Computed values

Compound, Case, Functional, Remark, Mean phonon-defect scattering rate (1.5 THz) [ns⁻¹], Mean phonon-defect scattering rate (2 THz) [ns⁻¹], Mean phonon-defect scattering rate (3 THz) [ns⁻¹], Mean phonon-defect scattering rate (4 THz) [ns⁻¹], Mean phonon-defect scattering rate (6 THz) [ns⁻¹]
beta-Ga2O3, "P(i), +5 charge state, 1 × 10²⁰ defects per cm³, excluding phonon scattering by free carriers", r²SCAN + T-matrix and Boltzmann transport, "this method missed its lab check on dopants that give free carriers; the defect's scattering is probably a little low; rough, as a distortion around the defect is nearly unstable", 99, 180, 360, 260, 250